Computed values

We ran DFT (PBE) on the (11-20) surface of SiSn (P3m1) (film thickness: 6.4 Å, termination: H) and found that its ionisation energy is 4.78 eV.
When the (010) surface of Zr<sub>2</sub>HfCN<sub>2</sub> (Imm2) (6.9 Å slab) is calculated with DFT (PBE), the work function φ is 2.65 eV.
We ran rev-vdW-DF2 on a Sb dopant on a P site (site 3 of 4) in AlGaAsP (Pm) (1-in-12 replacement) and found that its calculated largest E<sub>g</sub> near the Fermi energy is 1.063 eV and its calculated HOMO-LUMO gap is 1.063 eV.
When the (010) surface of In<sub>3</sub>PAsSb (Imm2) (8.7 Å slab) is calculated with DFT (PBE), the calculated band gap is 0.71 eV.
When the (11-20) surface of Cd<sub>2</sub>PCl (P3m1) (6.4 Å slab) is calculated with DFT (PBEsol), the calculated E<sub>g</sub> (direct) is 1.165 eV.
We ran DFT (PBE) on the (11-20) surface of MgGaInO<sub>4</sub> (R3m) (8.5 Å slab) and found that its conduction band minimum below the vacuum level is 4.33 eV.
When NbTaAsP (Cm) is calculated with PET-OMat-S (machine-learned potential), the formation energy per atom is -0.76 eV atom⁻¹.
We ran DFT (PBEsol) on neutral H at an interstitial site in NbTiBa<sub>2</sub>O<sub>6</sub> (P4/mmm) (30 atoms per supercell) and found that its maximum host-atom displacement is 0.181 angstrom.
When PtSnS<sub>2</sub>Se<sub>2</sub> (Pm) is calculated with r2SCAN+rVV10, the calculated band gap is 0.85 eV.
We ran DFT (r2SCAN) on a P dopant on a N site (site 2 of 4) in ZrHfN<sub>2</sub> (P-6m2) (with 12.5% phosphorus) and found that its lattice constant a is 3.205 angstrom, its cell length c is 22.50 angstrom, its doped-site bond distance d<sub>avg</sub>, averaged over the 6 nearest neighbours is 2.589 angstrom and its ΔV<sub>atom</sub>/V<sub>atom</sub> is 6.130 %.
We ran DFT (r2SCAN) on a sheet of tantalum disulphide and found that its lattice constant a is 3.387 angstrom and its geometric thickness (center to center of the outermost atoms) is 3.023 angstrom.
We ran DFT (PBEsol) on the (11-20) surface of GeC<sub>5</sub> (P3m1) (4.1 Å slab) and found that its work function φ is 5.20 eV.